Computed values

tetragonal Cs₂IBr₇ (space group I4/mmm)
functional: r²SCAN+rVV10
distance between nearest bromine atoms: 2.55 Å
minimum iodine–bromine bond distance d_min: 2.69 Å
minimum cesium–bromine bond distance d_min: 4.16 Å